First-principles data

BaThTeO6 (P-6c2)
functional: r²SCAN
theoretical E_g: 3.03 eV